{"formula": "thorium monoantimonide (ThSb)", "case": "(110)-oriented slab, ca. 11 Å thick, outermost thorium exchanged for lanthanum", "xc": "DFT-HSE06", "workfunction [eV]": 3.72}
{"formula": "LaPt4Zn2Al", "sg": "#166", "case": "(10-10)-oriented surface, 4.9 Å thin film", "xc": "DFT-PBEsol", "workfunction [eV]": 3.89}
{"formula": "Ba2Mg3Pt2", "sg": "#12", "case": "(110)-oriented surface, 8.0 Å thin film", "xc": "WC", "workfunction [eV]": 2.45}
{"formula": "TiTa2Mo3", "sg": "#123", "case": "(110)-oriented surface, 9.0 Å thin film", "xc": "DFT (LDA)", "workfunction [eV]": 4.48}
{"formula": "TiCoGa2", "case": "(001)-oriented slab, about 9 Å thick, orientation given in the ordered crystal's axes, with indium in place of the outermost gallium", "xc": "rMS-RPBEl", "workfunction [eV]": 3.74}
{"formula": "Cr4Ru", "sg": "#87", "case": "(100)-oriented surface, 6.4 Å thin film", "xc": "HSE12s", "workfunction [eV]": 4.34}
{"formula": "Sc4C2F3", "sg": "#164", "case": "2D slab, layer count 2", "xc": "DFT (LDA)", "workfunction [eV]": 4.22}
{"formula": "SrCuZnGe2", "sg": "P4/nmm", "case": "(100) surface, 6.4 Å film", "xc": "DFT (LDA)", "workfunction [eV]": 3.84}
{"formula": "Zr2PdH2", "case": "(100)-oriented slab, ca. 8 Å thick, outermost hydrogen exchanged for oxygen", "xc": "DFT-PBEsol", "workfunction [eV]": 3.75}
{"formula": "Pd2Zn5", "sg": "P4/mbm", "case": "(100) surface, 8.7 Å film", "xc": "DFT-r2SCAN", "workfunction [eV]": 4.44}
{"formula": "MnPt4Ni5", "sg": "#83", "case": "(110)-oriented surface, 8.4 Å thin film", "xc": "DFT-HSE06", "workfunction [eV]": 4.50}
{"formula": "TiRhAs", "sg": "#216", "case": "(110)-oriented surface, 6.2 Å thin film", "xc": "DFT (LDA)", "workfunction [eV]": 4.43}
{"formula": "Ba2SrSb2", "sg": "#164", "case": "(10-10)-oriented surface, 9.9 Å thin film", "xc": "DFT-r2SCAN", "workfunction [eV]": 3.31}
{"formula": "Sc4FeGa", "sg": "#15", "case": "(110)-oriented surface, 12.5 Å thin film", "xc": "DFT-r2SCAN", "workfunction [eV]": 3.44}
{"formula": "Ti4Rh5Al", "sg": "#123", "case": "(101)-oriented surface, 11.5 Å thin film", "xc": "DFT-HSE06", "workfunction [eV]": 3.62}
{"formula": "Y2ZnSn", "sg": "P21/m", "case": "(010) surface, 4.2 Å film", "xc": "BEEF-vdW", "workfunction [eV]": 3.32}
{"formula": "CaNi2Ga", "sg": "P63/mmc", "case": "(11-20) surface, 10.2 Å film", "xc": "DFT-r2SCAN", "workfunction [eV]": 3.86}
{"formula": "PdGa3Sn", "sg": "#11", "case": "(010)-oriented surface, 5.8 Å thin film", "xc": "r²SCAN+SOC", "workfunction [eV]": 4.48}
{"formula": "FePt4", "sg": "#87", "case": "(110)-oriented surface, 8.7 Å thin film", "xc": "DFT-HSE06", "workfunction [eV]": 5.10}
{"formula": "W2Ga2Al7", "case": "(010)-oriented slab, about 12 Å thick, orientation given in the ordered crystal's axes, with lead in place of the outermost gallium", "xc": "DFT-r2SCAN", "workfunction [eV]": 3.90}
{"formula": "Ni3Cu2Al5", "sg": "#65", "case": "(100)-oriented surface, 4.1 Å thin film", "xc": "DFT-PBEsol", "workfunction [eV]": 4.72}
{"formula": "TaPt", "sg": "#129", "case": "(110)-oriented surface, 11.8 Å thin film", "xc": "DFT-r2SCAN", "workfunction [eV]": 4.76}
{"formula": "Nb2Co", "sg": "#140", "case": "(101)-oriented surface, 9.6 Å thin film", "xc": "r²SCAN+rVV10", "workfunction [eV]": 4.18}
{"formula": "LaRhGa", "sg": "#189", "case": "(10-10)-oriented surface, 12.3 Å thin film", "xc": "DFT-r2SCAN", "workfunction [eV]": 2.52}
{"formula": "V5Mo4Rh", "sg": "#123", "case": "(101)-oriented surface, 8.9 Å thin film", "xc": "DFT-PBEsol", "workfunction [eV]": 3.78}
{"formula": "ordered Zr0.8Ti0.2In", "sg": "#123", "case": "(110)-oriented surface, 8.7 Å thin film", "xc": "DFT-HSE06", "workfunction [eV]": 3.93}
{"formula": "NbSiSb", "sg": "#129", "case": "(100)-oriented surface, 5.4 Å thin film", "xc": "DFT (LDA)", "workfunction [eV]": 4.61}
{"formula": "La2Rh2Pd", "sg": "#127", "case": "(100)-oriented surface, 11.0 Å thin film", "xc": "rev-vdW-DF2", "workfunction [eV]": 3.35}
{"formula": "TiCuAl2", "sg": "#166", "case": "(11-20)-oriented surface, 5.6 Å thin film", "xc": "DFT-PBEsol", "workfunction [eV]": 3.95}
{"formula": "Ba4Rh2AuZn", "sg": "#187", "case": "(11-20)-oriented surface, 11.3 Å thin film", "xc": "DFT-HSE06", "workfunction [eV]": 2.52}
{"formula": "SrLaGa2", "sg": "#11", "case": "(010)-oriented surface, 6.5 Å thin film", "xc": "DFT-HSE06", "workfunction [eV]": 2.92}
{"formula": "Fe2Co3Pt4", "sg": "#12", "case": "(001)-oriented surface, 22.5 Å thin film", "xc": "DFT-r2SCAN", "workfunction [eV]": 4.35}